Ti₄GaC₂ (titanium gallium carbide) (space group Cmcm), (010) facet, terminated by Ti over Ga by DFT (r2SCAN) => work function φ 3.69 eV
GeS₃Y₄ (space group I4/mmm), (101) facet, terminated by YS over YS and YGe by DFT (r2SCAN) => work function φ 2.13 eV
WMn₂B₄ (tungsten manganese boride) (space group Immm), (011) facet, terminated by a half-occupied layer of W over Mn by DFT (r2SCAN) => work function φ 4.29 eV
SrCeI₄ (strontium cerium iodide) (space group C2/c), (110) facet, terminated by SrI over I by DFT (r2SCAN) => work function φ 2.71 eV